Simulation summary

Sc3Ga (P6_3/mmc, No. 194) by HSE06 (remark: doubtful: it includes the strain energy of another functional's geometry) → formation energy per atom -0.36 eV atom⁻¹